DFT results

At the ωB97M-V//ωB97X-D3(BJ) level, the dissociation of an isolated Ir(allyl) molecule into atomic iridium and an allyl radical (remark: not checked against measurements; unsure, as CCSD(T) disagrees; includes a large, rough spin-orbit shift) shows a BDE(0 K) of 2.91 eV.

According to CCSD(T)//ωB97X-D3(BJ), the gas-phase dissociation W(O)Me → WMe + O (remark: not checked against measurements) has a BDE(0 K) of 7.34 eV.

At the B2GP-PLYP-D3(BJ)//ωB97X-D3(BJ) level, the gas-phase dissociation InMe3(py) → InMe3 + pyridine (py: pyridine) (remark: not checked against measurements) shows a BDE(0 K) of 0.79 eV.

At the CCSD(T)//ωB97X-D3(BJ) level, Ta(NH2)3(g) dissociating to Ta(NH2)2(g) and NH2(g) (remark: not checked against measurements) shows a BDE(0 K) of 4.29 eV.